Calculated properties

La on Si's site in TaSi2 in P6222 was studied in optB86b-vdW on r²SCAN geometries (remark: not checked against measurements), where its heat of solution of lanthanum (references: bulk La and bulk Si) equals 4.68 eV.

CHOH adsorbed on the Ru(10$\bar{1}$5) surface precovered with 5.9 × 10^14 C$_2$H$_5$/cm² (slab area 1.35 × 10⁻¹⁴ cm² per cell) was studied in rev-vdW-DF2 (remark: the layer rearranges into a higher form than its reference, and a lower one may exist; the layer has a lower arrangement that the search missed; the search may have missed a lower arrangement of the layer), where its d(C_ads–Ru_surf), shortest equals 2.05 angstrom, its C–H bond length in the adsorbate equals 1.10 angstrom, its C–O bond length in the adsorbate equals 1.39 angstrom and its O–H bond length in the adsorbate equals 1.00 angstrom.

$\mathrm{Mg_{Hf}}$-$\mathrm{Y_{Zr}}$ in ordered Hf$_{0.5}$Zr$_{0.5}$O$_2$ in Pc (polar orthorhombic phase, Hf and Zr in alternate (001) planes, charge -1, atom: O with 1 O at 1.50 Å, 1 Mg at 2.22 Å, 1 Y at 2.29 Å and 1 Zr at 2.34 Å, 2.2 Å from the defect) was studied in HSE06 ΔSCF on r²SCAN geometries (remark: such values missed their lab check), where its oxygen 1s core-electron binding energy minus its value at the same site in the defect-free lattice equals 2.38 eV and its O 1s BE shift referenced to the mean over O sites in the pristine host equals 2.14 eV.

Within LAK on r²SCAN geometries, a Zn atom (bonded to 4 O; 2.48 Å from the defect) at an O vacancy holding two H (charge +2; as one H on metal and a hydroxyl; the missing O was bonded to 2 In and 2 Zn; nearest metals In at 2.1 Å, In at 2.1 Å, Zn at 2.2 Å, Zn at 2.5 Å and Ga at 3.4 Å) in a-InGaZnO$_4$ model prepared by cooling at 3 K/ps (remark: such values missed their lab check; a learned potential made the glass) is found to have a zinc-67 quadrupolar coupling C_Q of 13.4 MHz.

unsaturated Si bond on an Si atom bonded to one Ge, one O and one Si near the interface of HfO$_2$/SiO$_2$ on Si$_{0.75}$Ge$_{0.25}$(001) with the in-plane lattice constant of Si (0.6 Å into the Si0.75Ge0.25 from interface 1, the upper (001) face of Si0.75Ge0.25 against SiO2, total charge 0, reaction: Si-H + H2S → Si-SH + H2) was studied in HSE06 + transition-state theory with a kT/h prefactor (remark: one path at one site in one model; an end point may not be fully relaxed; the products have a lower arrangement; not checked against measurements), where its log10 of the ZPE-corrected reverse rate constant in s⁻¹ at 125 °C equals -16.9 and its log10 of the ZPE-corrected reverse rate constant in s⁻¹ at 400 °C equals -4.5.

gaseous GeH2(NMe2)2 (name: bis(dimethylamino)germane) was studied in G0W0@ωB97X-D3(BJ)//ωB97X-D3(BJ), where its IE of occupied level 7, numbered from the top with degenerate levels merged equals 13.8 eV, its IE of occupied level 8, numbered from the top with degenerate levels merged equals 14.7 eV, its IE of occupied level 9, numbered from the top with degenerate levels merged equals 15.1 eV, its IE of occupied level 10, numbered from the top with degenerate levels merged equals 15.5 eV, its IE of occupied level 11, numbered from the top with degenerate levels merged equals 15.8 eV and its IE of occupied level 12, numbered from the top with degenerate levels merged equals 17.8 eV.

a single P atom adsorbed on monolayer 1T-ZrS$_2$ was studied in DFT (PBEsol) (remark: the same calculation in r2SCAN+rVV10 missed its lab check on barriers), where its ΔE$_{hop}$, easy direction equals 0.399 eV.

a 5-atom Nb cluster on monolayer 1T-HfS2 (unreacted with the surface) was studied in rev-vdW-DF2 (remark: the same calculation in r2SCAN+rVV10 missed its lab check), where its relative energy of the upright or heaped isomer with respect to the flat-lying isomer equals -0.72 eV.

Within optB88-vdW//rev-vdW-DF2, the H-elimination step cyclo[CCHCHCHCH]* → cyclo[CCCHCHCH]* + H* on an Rh(100) slab (remark: not checked against measurements) is found to have a reaction energy at infinite separation of the adsorbed species of 0.14 eV.

Within DFT-LDA, 6-layer WSe$_2$ in the AbA CaC AbA BcB CaC AbA stacking sequence (stacking listed bottom to top, anions in uppercase) (remark: not checked against measurements) is found to have a valence band edge referenced to the upper vacuum level of -5.162 eV and a conduction band edge E$_c$ relative to the vacuum level on the upper side of -4.288 eV.

Within r²SCAN+rVV10 with HSE06 band edges, Cd on Bi's site in rhombohedral Bi2Te3 in R-3m (with the pure elements as reservoirs) (remark: not checked against measurements) is found to have a defect formation energy at mid-gap of -0.09 eV and a q minimizing the formation energy E$_f$(q) at E$_F$ = E$_g$/2 above the VBM of -1 e.

Within DD-RSH-CAM, $\mathrm{Pd_{Ti}}$ in anatase TiO$_2$ in I4$_1$/amd is found to have a PL FWHM (300 K, hole capture, initial charge -1) of 0.73 eV.

Within rev-vdW-DF2, the band of the scissor of NH2 bonded to Al (the higher in wavenumber of 2 such; 2 modes per cell) at the reacting site after the step N-H* + N-Hf(NH2)3* → (N)2Hf(NH2)2* + NH3 (earlier: HfCl4 binds at N-H and loses Cl as HCl, then NH3 replaces the grafted group's Cl with NH2, releasing HCl (three times)) on AlN(10-10), with one NH2 on each top Al and one H on each top N (0.9 nm² cell) (remark: not checked against measurements; the product may have lower forms) is found to have an integrated IR absorption intensity per cell, polarised along the surface normal of 17 km/mol.

An O atom (of a hydroxyl; neighbours Ga at 1.86 Å (which has 5 O), In at 2.26 Å (6 O); H at 0.982 Å; 0.98 Å from the defect) at interstitial H (charge +1; as a hydroxyl; nearest metals Ga at 2.3 Å, Ga at 2.5 Å, Ga at 2.7 Å, In at 2.9 Å and In at 3.1 Å) in amorphous In-Ga mixed oxide with a molar In-to-Ga ratio of 1:5 was studied in r²SCAN with half a core hole (remark: such values missed their lab check; a learned potential made the glass), where its O K-edge onset energy relative to that of the same atom in the defect-free cell equals 1.15 eV and its defect-induced shift of the same atom's O K-edge absorption centroid equals 1.32 eV.

Within LC-ωPBE-D3(BJ)/SMD//B3LYP-D4, the aqueous reaction HCl + TiF3(OSi(OH)3) → Si(OH)4 + TiF3Cl (undissociated molecules at 1 mol/L in pure water, no explicit solvent) (remark: checked against only a few measurements) is found to have a Gibbs free energy of reaction at 25 °C of 6.2 kJ/mol.

Within r²SCAN+rVV10, the band of the symmetric Si-Cl stretch of Cl bonded to Si (one mode per cell) at the reacting site after the step SiHCl3(g) → SiHCl2* + Cl* (at two bonded surface atoms (bare Ge and bare Ge)) on otherwise hydrogen-covered silicon (110) face (computational cell 1.3 nm² in area) (remark: the product may have lower forms) is found to have a harmonic vibrational wavenumber ν̃ of 520 1/cm and a ν̃_harm with H replaced by ²H of 511 1/cm.

$\mathrm{Ge_{La}}$-$\mathrm{V_{O}}$ in hexagonal La$_2$O$_3$ in P$\bar{3}$m1 (defect charge -1, O site with CN = 4, host d(O–La) = 2.37–2.45 Å) was studied in r2SCAN meta-GGA (remark: such values missed their lab check), where its O 1s binding energy shift relative to defect-free bulk in the initial-state approximation (single atom 2.5 Å from the defect centre) equals 0.54 eV, its O 1s binding energy shift relative to defect-free bulk in the initial-state approximation (single atom 2.8 Å from the defect centre) equals 0.40 eV, its O 1s binding energy shift relative to defect-free bulk in the initial-state approximation (single atom 3.1 Å from the defect centre) equals -0.34 eV, its initial-state O 1s core-level shift (CLS) in binding energy vs. pristine bulk, mean over 2 atoms 3.4 Å from the defect centre equals 0.03 eV, its oxygen 1s initial-state core-level shift (CLS) in binding energy with respect to the pristine crystal, for the one atom with the lower value among 2 inequivalent types 3.5 Å from the center of the defect equals -0.47 eV and its initial-state O 1s core-level binding energy shift relative to the pristine crystal for an atom 3.5 Å from the defect center (higher value of 2 inequivalent site types at that distance) equals -0.38 eV.

Within r²SCAN+rVV10, the band of the symmetric Hf-Cl stretch of Cl bonded to Hf and In (mixed with the Hf-P stretch of P bonded to Hf and three In; one mode per cell) at the reacting site after the step HfCl4 → HfCl3* + Cl* on bare InP(110) (1.5 nm² cell) (remark: not checked against measurements; noisy force constants; the product may have lower forms) is found to have an integrated IR absorption intensity per cell, polarised along the surface normal of 6.7 km/mol.

Within r²SCAN+rVV10, the reaction SnH3* → SnH2* + H* (decomposition of an adsorbed fragment; the group's H moves to a surface Si atom that is three or more bonds from its site, and its Sn atom bonds to a surface Si atom that is two bonds from its site) at the two atoms of one dimer (Si-SnH3 and Si-H) on otherwise clean pseudomorphic Si$_{0.5}$Ge$_{0.5}$(001)-2×1 on Si (−2.0% in-plane strain) (slab model with a 2.36 nm² lateral cell) (remark: a state with two lone dangling bonds may have a lower, spin-polarized form; one random arrangement of the alloy) is found to have a change in zero-point energy on reaction of 0.04 eV.

Within r2SCAN meta-GGA, cleavage fracture on (100) planes in cubic CdSe in F$\bar{4}$3m (split across an interplanar gap of 1.53 Å, exposing selenium on one face and cadmium on the opposite face) is found to have a tensile stress across the cleavage plane when rigidly opened by 0.15 Å of 4.82 GPa, a tensile stress across the cleavage plane when rigidly opened by 0.3 Å of 8.81 GPa, a tensile stress across the cleavage plane when rigidly opened by 0.45 Å of 11.9 GPa, a tensile stress across the cleavage plane when rigidly opened by 0.6 Å of 14.1 GPa, a tensile stress across the cleavage plane when rigidly opened by 0.8 Å of 15.7 GPa and a tensile stress across the cleavage plane when rigidly opened by 0.97 Å of 16.1 GPa.

Within transition-state theory on rev-vdW-DF2//r²SCAN+rVV10, the etch step (*N)2(*NH)SiF + HF(g) → (*N)2SiF2···*NH2 (HF adding across the Si-N back bond (to *NH)) on beta-Si$_3$N$_4$ (0001) surface bearing 6.0 NH$_2$ and 6.0 NH per nm² (periodic surface cell, 1.50 nm² in area) (remark: r2SCAN+rVV10 missed its lab check on barriers) is found to have a base-10 logarithm of the forward rate per unoccupied site in s⁻¹, from the gas at 1 Torr, 250 °C of -4.5, a base-10 logarithm of the forward rate per unoccupied site in s⁻¹, from the gas at 1 Torr, 600 °C of -1.7, a log10 of the rate constant (s⁻¹) from the adsorbed state at 25 °C of -11.6, a log10 of the rate constant (s⁻¹) from the adsorbed state at 250 °C of -1.3 and a log10 of the rate constant (s⁻¹) from the adsorbed state at 600 °C of 4.2.

the second intermediate in the aqueous cleavage of the Si-As bond of SiH2(OH)-AsH2 (a cluster model of arsenic-doped silicon) by HF with H3O⁺ (3 further explicit waters, etchant at 1 mol/L, its parts already together, associative path; at this point: adduct) was studied in ωB97M-V/SMD//B3LYP-D4, where its Si–As(leaving group) Wiberg bond index equals 0.77, its intrinsic atomic orbital partial charge on the central silicon atom equals 1.13 e, its intrinsic atomic orbital (IAO) charge of the departing arsenic equals 0.45 e and its Si-F WBO (newly formed bond) equals 0.48.

Co(acac)3 adsorbed on Si-terminated CoSi2(111) precovered with 6.1 H per nm² (1.49 nm² cell, acac: acetylacetonate) was studied in rev-vdW-DF2 (remark: this method missed its lab check on clean surfaces), where its adsorbate binding energy (negative = attractive) equals -0.71 eV and its change in adsorbate binding energy from the clean surface (positive = weakened, negative = strengthened) equals 0.22 eV.

The etch step CH2F2(g) → CH2F (on 1 O and 1 Zr) + F (on 2 Zr), with the surface's Zr-O parted (CH2F2 breaking its C-F bond) on bare monoclinic ZrO2(001) (1.07 nm² cell) was studied in r²SCAN+rVV10 (remark: the surface is metastable, as it has a lower form), where its net Bader charge on the reacting Zr atom at the saddle point equals 2.69 e, its net Bader charge on the reacting O atom at the saddle point equals -1.26 e, its net Bader charge on the reacting C atom at the saddle point equals 0.83 e and its net Bader charge on the reacting F atom at the saddle point equals -0.74 e.

an O vacancy occupied by a single H atom in amorphous In-Al-Zn-O (In:Al:Zn = 3:1:2) (defect of charge 0, H–Zn/In/In bond distances 1.70/2.05/2.40 Å, distance from H to the closest O atom 2.67 Å) was studied in r2SCAN meta-GGA (remark: a learned potential made the glass), where its H Bader charge equals -0.47 e.

$\mathrm{Hf_{Al}}$ in trigonal Al$_3$Ni$_2$ in P$\bar{3}$m1 (most stable of the symmetry-inequivalent sites) was studied in optB86b-vdW on r²SCAN geometries (remark: not checked against measurements), where its heat of solution of hafnium (references: bulk Hf and bulk Al) equals 0.99 eV.

aniline adsorbed on hydroxylated MgO(111), with 13.1 bridging OH per nm² (coverage 1.09 per nm², intact) was studied in rev-vdW-DF2//r²SCAN+rVV10 (remark: not checked against measurements), where its electronic adsorption energy ΔE$_{ads}$, exothermic negative equals -0.48 eV.

The band of the antisymmetric Hf-Cl stretch of Cl bonded to Hf (one mode per cell) at the reacting site after the step HfCl4 → HfCl3* + Cl* on bare InAs(110) (1.6 nm² cell) was studied in r²SCAN+rVV10 (remark: the product may have lower forms), where its average length of the stretching bonds equals 2.332 angstrom.

tetragonal P42/nmc ZrO$_2$ with Al substituting 12.5% of the cation sites and charge-compensating vacancies on 3.12% of the O sites (epitaxially strained to the (001) plane of the polar phase at 0% biaxial strain, in its own lowest-energy orientation, single Zr$_{28}$Al$_4$O$_{62}$ SQS) was studied in DFT (PBEsol) (remark: not checked against measurements; the tetragonal cell is distorted, and is tetragonal only on average), where its smallest pseudocubic lattice constant equals 5.009 angstrom, its pseudocubic lattice parameter b$_{pc}$, with a$_{pc}$ ≤ b$_{pc}$ ≤ c$_{pc}$ equals 5.047 angstrom and its maximum pseudocubic lattice parameter equals 5.261 angstrom.

Within rev-vdW-DF2, Ti(CH3CH(CH3)O)3(CH3C(CH3)O) adsorbed on Si/Ti-terminated Ti5Si3(0001) (remark: this method missed its lab check; the program warned about an electronic state) is found to have a ΔE$_{form}$ (ref. Ti(s), CH$_4$(g), H$_2$O(g), H$_2$(g)) of 1.32 eV.

Within r²SCAN with semicore states, an O atom (bonded to 3 In and 1 Zn at 1.94 to 2.43 Å) in amorphous In-Ga-Zn oxide (In:Ga:Zn = 4:1:1) (defect-free, quenched sample 6) (remark: such values missed their lab check; a learned potential made the glass) is found to have a ¹⁷O quadrupolar coupling constant C_Q of 5.17 MHz.

the aqueous half-reaction [Cu(C7H4O3)(H2O)4] + e⁻ ⇌ [Cu(C7H5O3)(OH)]⁻ + 3 H2O (ligand, in any protonation state: salicylate) was studied in PBE0-D3(BJ)/SMD//B3LYP-D4 with no outer waters and a literature proton hydration energy (remark: the same calculation in ωB97M-V/SMD missed its lab check; the method's mean absolute error on like measurements is 0.38 V), where its standard redox potential (vs. SHE) equals 0.18 V.